First-principles data

According to ωB97X-D3(BJ), the gas-phase reaction HfCp2Cl2 + SiH3NHSiH3 → Hf(N(SiH3)2)Cp2Cl + HCl (second reactant: a molecular model of an imide bridge; surface modeled: silicon nitride) has a S(products) − S(reactants) at 298 K and 1 bar of -49.6 J/(mol K) and a reaction zero-point energy change ΔE_ZPE of -9.1 kJ mol⁻¹.
According to ωB97X-D3(BJ), the gas-phase reaction MoCl5 + SiH3OSiOSiH3 → Mo(SiCl(OSiH3)2)Cl4 (second reactant: a molecular model of a twofold Si, which is a silylene; surface modeled: silica) (remark: the new group bends back onto the metal, which a surface may not allow) has a S(products) − S(reactants) at 298 K and 1 bar of -203.5 J/(mol K) and a reaction zero-point energy change ΔE_ZPE of 8.9 kJ mol⁻¹.
At the ωB97X-D3(BJ) level, the gas-phase ligand-exchange reaction IrF6 + Al(CH3)3 → Ir(CH3)F5 + Al(CH3)2F shows a S(products) − S(reactants) at 298 K and 1 bar of 48.1 J/(mol K) and a reaction zero-point energy change ΔE_ZPE of 2.4 kJ mol⁻¹.
According to ωB97X-D3(BJ), the gas-phase oxidative addition WCp2 + NH3 → WH(NH2)Cp2 has a S(products) − S(reactants) at 298 K and 1 bar of -169.1 J/(mol K) and a reaction zero-point energy change ΔE_ZPE of 8.7 kJ mol⁻¹.